Calculated properties

Hf2InGa [P4/mmm] | HSE | density of states within about 0.2 eV of the Fermi level: 0.464 states/eV per atom | shear modulus (Hill average): 61.77 GPa | Young's modulus (Hill average): 156.1 GPa | elastic constant C11: 205.4 GPa | elastic constant C12: 61.21 GPa | elastic constant C13: 68.39 GPa